We ran BEEF-vdW on TlSe-type InGaSe2 (I4/mcm) (+0.8% uniaxial strain along [110]) and found that its strain energy is 0.128 meV per atom and its stress along the uniaxial loading direction (positive for tension) is 0.227 GPa. We ran r²SCAN on orthorhombic CoPd$_4$RuSi$_3$ (Amm2) and found that its V/N is 13.5 Å³/atom. We ran rev-vdW-DF2 on orthorhombic carbon ditelluride (CTe$_2$) (Cmce) and found that its total-energy difference E − E_Pa-3 is -18.80 meV per atom. When tetragonal Po$_2$SSeZn$_4$ (I-42m) (+3% uniaxial strain along [110], other dimensions held) is calculated with HSE06, the nearest-neighbor distance averaged over all atoms is 2.516 Å, the shortest Se–neighbor distance in the first coordination shell is 2.544 Å and the maximum distance from Se to its first-shell neighbors is 2.582 Å. We ran HSE06 on V4O9 (Pnma) (+1.5% uniaxial strain along [010]) and found that its magnetization M is 0.15 Bohr magnetons per atom. When Si2GeO6 (C222) is calculated with PBEsol, the average electron effective mass is 0.54 m_0. We ran HSE06 on tetragonal Al$_2$Co$_2$IrMn$_2$Pt (P-4m2) and found that its magnetization M is 1.29 Bohr magnetons per atom. When tetragonal Al$_2$AsIn$_2$P$_5$ (I-4m2) is calculated with PBEsol (remark: without LO-TO splitting), the top zone-centre optical mode is 394 cm⁻¹.